At the r2SCAN+rVV10 level, Ba2NiZn in R3m shows a ΔEf of -0.09 eV/atom.
At the r2SCAN level, Ti2TaSn in Cmcm shows a ΔEf of -0.30 eV/atom.
At the r2SCAN level, Ag9Cu in P4/mmm shows a ΔEf of 0.03 eV/atom.
According to r2SCAN+rVV10, Ge3Se4 in R-3m has a ΔEf of -0.20 eV/atom.
According to r2SCAN, PtICl in P-1 has a ΔEf of -0.37 eV/atom.
At the r2SCAN+rVV10 level, Ga7Li2 in Cm shows a ΔEf of -0.22 eV/atom.
At the r2SCAN+rVV10 level, Al2SiS in I-42d shows a ΔEf of -0.43 eV/atom.
According to r2SCAN, ErZrN2 in R-3m has a ΔEf of -2.04 eV/atom.
According to r2SCANh, Al31Ge16BiS16 in P2 has a ΔEf of -0.50 eV/atom.
According to r2SCAN, SnGaMg5 in C2/m has a ΔEf of -0.15 eV/atom.
At the r2SCAN+rVV10 level, BiRh2Y5 in I4/mcm shows a ΔEf of -0.76 eV/atom.
At the r2SCAN level, Pt5TiSi in P4/mmm shows a ΔEf of -0.90 eV/atom.
At the r2SCAN level, SnZnCuAgTe4 in I-4 shows a ΔEf of -0.27 eV/atom.
According to r2SCAN+rVV10, YBa5O6 in C2/m has a ΔEf of -2.93 eV/atom.
At the r2SCAN level, AlFe3Mn4 in P4/mmm shows a ΔEf of -0.01 eV/atom.
According to HSE06, SrIn2P2 in P63/mmc has a ΔEf of -0.71 eV/atom.